Simulation summary

[r²SCAN+rVV10] GdNaSe2 (R-3m): net spin moment = 0.00 Bohr magnetons per atom
[r²SCAN+U and HSE06] VMgF6 (P-1): strongest IR peak position = 595 cm-1, intensity of the strongest infrared line = 737 km/mol, summed IR intensity ΣI_IR = 3437 km/mol, highest longitudinal-optic (LO) polar mode frequency = 751 cm-1
[r²SCAN + SOC] α-molybdenum digermanide (remark: The undoped crystal's own electrons and holes change the coefficient by 10 μV/K or more up to 10²¹ per cm³ at 300 K, up to 10²¹ at 600 K and up to 10²¹ at 900 K, and the second set's often at heavier doping and lower temperature too. Those values, of which some even have their sign reversed, hang on the overlap, and on giving electrons and holes the same relaxation time. HSE06 gives these bands no gap): σ_c/τ (undoped, 300 K) = 34 ×10¹⁸ per Ω m s, σ_c/τ (undoped, 600 K) = 36 ×10¹⁸ per Ω m s, σ_c/τ (undoped, 900 K) = 39 ×10¹⁸ per Ω m s
[r²SCAN] CaZnSiO4·H2O (Cc): static dielectric constant ε_0 = 7.4